First-principles data

Task: estimate the r2SCAN meta-GGA result for IrCuZn [C2/m, no. 12].
Answer: reflectivity for light of wavelength 450 nm 57 %, reflectivity for light of wavelength 550 nm 56 %, reflectivity for light of wavelength 633 nm 57 % and reflectivity for light of wavelength 650 nm 57 %

Q: What does r2SCAN meta-GGA give for Y2Ni2Ir [C2/c, no. 15]?
A: The reflectivity for light of wavelength 450 nm is 55 %, the reflectivity for light of wavelength 550 nm is 57 %, the reflectivity for light of wavelength 633 nm is 57 % and the reflectivity for light of wavelength 650 nm is 57 %.

Q: What does r2SCAN meta-GGA give for ZrMnSn [P63/mmc]?
A: The reflectivity for light of wavelength 450 nm is 47 %, the reflectivity for light of wavelength 550 nm is 46 %, the reflectivity for light of wavelength 633 nm is 49 % and the reflectivity for light of wavelength 650 nm is 49 %.

Q: What does r2SCAN meta-GGA give for Cs2ScU3O12 [R-3m, no. 166]?
A: The reflectivity for light of wavelength 450 nm is 17 %, the reflectivity for light of wavelength 550 nm is 13 %, the reflectivity for light of wavelength 633 nm is 12 % and the reflectivity for light of wavelength 650 nm is 12 %.

Task: estimate the r2SCAN meta-GGA result for Zr3CoAl3Sn2 [P-62m, no. 189].
Answer: reflectivity for light of wavelength 450 nm 49 %, reflectivity for light of wavelength 550 nm 49 %, reflectivity for light of wavelength 633 nm 53 % and reflectivity for light of wavelength 650 nm 54 %

Task: estimate the r2SCAN meta-GGA result for NbIr3 [P63/mmc, no. 194].
Answer: reflectivity for light of wavelength 450 nm 59 %, reflectivity for light of wavelength 550 nm 57 %, reflectivity for light of wavelength 633 nm 56 % and reflectivity for light of wavelength 650 nm 56 %

Q: What does r2SCAN+rVV10 give for HgSb2 [I41/amd, no. 141]?
A: The reflectivity for light of wavelength 450 nm is 80 %, the reflectivity for light of wavelength 550 nm is 79 %, the reflectivity for light of wavelength 633 nm is 78 % and the reflectivity for light of wavelength 650 nm is 78 %.

Task: estimate the r2SCAN meta-GGA result for ZrPd2Au6 [C2/m, no. 12].
Answer: reflectivity for light of wavelength 450 nm 58 %, reflectivity for light of wavelength 550 nm 54 %, reflectivity for light of wavelength 633 nm 53 % and reflectivity for light of wavelength 650 nm 53 %

Q: What does r2SCAN meta-GGA give for Ca2Pt3Si [P63/mmc, no. 194]?
A: The reflectivity for light of wavelength 450 nm is 45 %, the reflectivity for light of wavelength 550 nm is 55 %, the reflectivity for light of wavelength 633 nm is 56 % and the reflectivity for light of wavelength 650 nm is 58 %.

Task: estimate the r2SCAN meta-GGA result for alpha-ThSi2-type americium disilicide.
Answer: reflectivity for light of wavelength 450 nm 49 %, reflectivity for light of wavelength 550 nm 54 %, reflectivity for light of wavelength 633 nm 55 % and reflectivity for light of wavelength 650 nm 55 %

Task: estimate the r2SCAN meta-GGA result for LaCuGa2Si [Imm2, no. 44].
Answer: reflectivity for light of wavelength 450 nm 57 %, reflectivity for light of wavelength 550 nm 57 %, reflectivity for light of wavelength 633 nm 55 % and reflectivity for light of wavelength 650 nm 55 %

Q: What does r2SCAN meta-GGA give for Hf3CoBi [P21/m, no. 11]?
A: The reflectivity for light of wavelength 450 nm is 47 %, the reflectivity for light of wavelength 550 nm is 48 %, the reflectivity for light of wavelength 633 nm is 50 % and the reflectivity for light of wavelength 650 nm is 49 %.

Task: estimate the r2SCAN meta-GGA result for ZrMn6Ge6 [P6/mmm, no. 191].
Answer: reflectivity for light of wavelength 450 nm 49 %, reflectivity for light of wavelength 550 nm 48 %, reflectivity for light of wavelength 633 nm 54 % and reflectivity for light of wavelength 650 nm 55 %

Task: estimate the r2SCAN meta-GGA result for Hf3Fe2Rh [P4/mmm].
Answer: reflectivity for light of wavelength 450 nm 46 %, reflectivity for light of wavelength 550 nm 48 %, reflectivity for light of wavelength 633 nm 49 % and reflectivity for light of wavelength 650 nm 50 %

Q: What does r2SCAN meta-GGA give for Pd8Au2Ge [C2/m]?
A: The reflectivity for light of wavelength 450 nm is 56 %, the reflectivity for light of wavelength 550 nm is 62 %, the reflectivity for light of wavelength 633 nm is 65 % and the reflectivity for light of wavelength 650 nm is 66 %.

Task: estimate the r2SCAN meta-GGA result for Ca3ScAl8 [R3m].
Answer: reflectivity for light of wavelength 450 nm 58 %, reflectivity for light of wavelength 550 nm 61 %, reflectivity for light of wavelength 633 nm 54 % and reflectivity for light of wavelength 650 nm 54 %